With r2SCAN, we obtain for In3Sr4 (C2/c) a theoretical density of 4.23 g/cm^3, an energy above the convex hull of competing phases of 55 meV atom⁻¹, a cohesive energy (E_coh) of 2.51 eV/atom and a DOS at EF of 0.56 per eV per atom. With r2SCAN+rVV10, we obtain for Hf3GeO8 (P-43m) a theoretical density of 9.64 g/cm^3, an energy above the convex hull of competing phases of 9 meV atom⁻¹ and a cohesive energy (E_coh) of 7.28 eV/atom.